DFT results

When a Si vacancy with added 2 H (charge 0; 3.4 Å into the Si from the interface; nearest its centre are H at 1.0 Å, H at 1.1 Å and Si at 2.4 Å) in a stack of (001)Si/SiO2 structure (model no. 3) is calculated with PBEsol on HSE06 geometries (remark: atoms' shifts narrowly missed their lab check; one small model of the interface), the initial-state Si 2p binding-energy shift caused by the defect (one atom 2.4 Å from the defect's centre, the 4th highest in value of 4 sorts there) is -0.35 eV, the initial-state Si 2p binding-energy shift caused by the defect (one atom 2.4 Å from the defect's centre, the 3rd highest in value of 4 sorts there) is -0.22 eV, the initial-state Si 2p binding-energy shift caused by the defect (one atom 2.4 Å from the defect's centre, the 2nd highest in value of 4 sorts there) is 0.43 eV, the initial-state Si 2p binding-energy shift caused by the defect (one atom 2.4 Å from the defect's centre, the highest in value of 4 sorts there) is 0.54 eV, the initial-state Si 2p binding-energy shift caused by the defect (one atom 3.4 Å from the defect's centre) is 0.23 eV and the initial-state Si 2p binding-energy shift caused by the defect (one atom 3.6 Å from the defect's centre, the lower in value of 2 sorts there) is 0.00 eV.